Calculated properties

Task: estimate the r²SCAN result for InOI (Cmcm).
Answer: electron band mass 0.27 m₀

Q: What does r²SCAN give for BaHgO₂ (R3̄m, no. 166)?
A: The electron band mass is 0.66 m₀.